Calculations on a surface Cu atom (bonded to 9 Cu, and to N of the adsorbate; 0.1 Å above the adsorbate-free surface's top heavy atom; one of 3 alike) beside reacted FNO (split into F (on Cu) and NO (on Cu)) on bare Cu(111) (coverage 1.14 per nm²) with r2SCAN+rVV10 (remark: other products may be lower) yield a smallest bond length d(Cu–Cu) of 2.48 Å, a d_max(Cu–Cu) of 2.63 Å and a substrate–adsorbate bond distance d(Cu–N) of 1.96 Å.